Task: estimate the r2SCAN+SOC result for B11 TiAu (P4/nmm).
Answer: density of states within about 0.4 eV of the Fermi level 0.532 states/eV per atom

Task: estimate the BEEF-vdW result for Y_La (site 1 of 2) in La₆Sb₅Se (C2/m) (1-in-18 replacement) (remark: doubtful: it includes the strain energy of another functional's geometry).
Answer: substitution energy 0.41 eV

Task: estimate the HSE result for neutral V_Ge (site 2 of 2) in Mg₂Ge (P31m) (periodic cell with 27 atoms).
Answer: density of states within about 0.4 eV of the Fermi level 0.224 states/eV per atom

Q: What does SevenNet-l3i5+D3(BJ) (machine-learned potential) give for BaOsF₆ (R3̄m)?
A: The bulk modulus is 49 GPa.

Q: What does HSE give for Ti₃Fe₅RuSi₂Ge (Cm)?
A: The density is 7.740 g/cm³, the mean distance to the nearest neighbour is 2.437 Å, the lattice constant a is 13.40 Å, the lattice constant b is 4.038 Å, the lattice constant c is 5.721 Å and the β of the conventional cell is 115.2 °.

Q: What does HSE06+D3 give for a 2D sheet of Sr₂TeBr₂ (R3̄m) (1-layer)?
A: The cleavage energy is 0.13 J/m².

Task: estimate the HSE result for a (110) slab of HgZnO₂ (I4̄2d) (3.5 Å thick film).
Answer: ionization potential 7.06 eV

Q: What does r²SCAN give for Cd_Hf in AlB2-type HfB₂ (P6/mmm) (1-in-8 replacement)?
A: The lattice constant a is 3.130 Å, the lattice constant c is 3.548 Å, the mean distance from the doped site to its 12 nearest neighbours is 2.570 Å and the change in volume per atom is 1.559 %.

Task: estimate the GGA-PBEsol result for a (100) slab of Pt₅NiGeSi₂ (I4̄m2) (5.8 Å thick film) (remark: doubtful: the cell's symmetry or starting geometry may have kept it from a lower structure).
Answer: density of states within about 0.2 eV of the Fermi level 0.400 states/eV per atom

Task: estimate the r2SCAN+D4 result for neutral Ga_As (next to 4 Ga) in Ga₅AlAs₂Sb₄ (Cm) (36 atoms per supercell, pure elements as reference).
Answer: defect formation energy 1.62 eV

Task: estimate the r²SCAN result for a (101̄1) slab of MgPd₆Ga₈ (R3̄) (11.8 Å thick film).
Answer: surface energy 1.30 J/m²

Q: What does AM05 give for Pt₂NiTe₆ (P3̄1m)?
A: The volume is 24.1 Å³ per atom.

Q: What does HSE give for the (100) surface of SrAl2Te4 (I422) (16.4 Å film)?
A: The mean distance to the nearest neighbour is 2.741 Å, the distance between the film's outermost nuclei is 15.53 Å and the shortest distance between two atoms is 2.614 Å.

Q: What does r²SCAN give for neutral Ag_Y in Y₂AgGe₂ (P4/mbm) (periodic cell with 30 atoms)?
A: The density of states within about 0.4 eV of the Fermi level is 0.406 states/eV per atom.

Q: What does r2SCAN+SOC give for Bi_Te (next to 2 Ge, 3 In and 1 Sn) in In₂SnGeTe₄ (P2/m) (Bi doping level: 12.5%)?
A: The density of states within about 0.4 eV of the Fermi level is 0.405 states/eV per atom.

Q: What does LDA give for LaIn₂S₄ (Cmmm)?
A: The theoretical band gap is 0.00 eV.

Q: What does r²SCAN give for neutral v_S (next to 1 Nb and 2 V) in a sheet of VMoNbS₆ (periodic cell with 27 atoms)?
A: The height between the outermost atoms is 3.196 Å, the mean outward shift of the defect site's first shell of neighbours is 0.179 Å and the largest shift of a host atom is 0.586 Å.

Task: estimate the r²SCAN result for Mo_Ta in Ca₂LaTaO₆ (R3̄) (1-in-7 replacement).
Answer: lattice constant a 5.928 Å, lattice constant c 14.20 Å, mean distance from the doped site to its 6 nearest neighbours 1.982 Å and change in volume per atom -0.334 %

Q: What does HSE give for B_C in antiperovskite Ni₃ZnC (1-in-8 replacement)?
A: The substitution energy is -0.37 eV.

Task: estimate the HSE result for a (001) slab of Pb₃SeTe₂ (Immm) (13.4 Å thick film).
Answer: electron affinity 3.98 eV

Task: estimate the r²SCAN result for SnGe₂ (C2/m).
Answer: shortest distance between two atoms other than H 2.449 Å

Q: What does GGA-PBEsol give for I_S (site 1 of 4) in 8H-ZnS (1-in-32 replacement) (remark: doubtful: the moment doesn't fit the electron count, so bands are partly filled on this k-mesh)?
A: The net spin moment of the cell is 0.557 μB and the largest spin moment on one atom is 0.028 μB.

Task: estimate the GGA-PBEsol result for Pd_Ru in skutterudite NdRu₄Sb₁₂ (Pd doping level: 12.5%).
Answer: density of states within about 0.4 eV of the Fermi level 0.482 states/eV per atom, spin polarisation near the Fermi level 65.88 %, net spin moment of the cell 6.158 μB and largest spin moment on one atom 3.164 μB

Task: estimate the r2SCAN+D3(BJ)-ATM result for a (100) slab of CrB-type ScSi (7.9 Å thick film).
Answer: work function 4.02 eV